Calculated properties

We ran DFT (LDA) on Ca₂CdO₃ (space group Immm) and found that its mean electron effective mass is 0.32 electron masses.
We ran DFT-HSE06 on LiZn2InSe4 (space group I-42m) and found that its density is 4.809 g/cm³, its mean distance to the nearest neighbour is 2.499 Å, its lattice constant a is 5.804 Å, its lattice constant c is 11.65 Å and its mean distance from the In site to its 4 nearest neighbours is 2.592 Å.
We ran AK13 on SrAl2C2 (space group P-3m1) and found that its computed band gap is 1.1 eV.
We ran DFT-HSE06 on TaNb₂Pd₆Al₃ (space group Cmmm) and found that its density of states within about 0.4 eV of the Fermi level is 0.479 states/eV per atom, its highest zone-centre vibration of the computed cell is 330.0 cm⁻¹ and its energy of mixing from NbPd2Al and TaPd2Al in the P4/mmm structure is -2.603 meV/atom.